First-principles data

| Compound | Space group | Method | ε_∞ (r2SCAN) |
|---|---|---|---|
| LiBH4 | P2_1, No. 4 | DFT (r2SCAN) | 2.48 |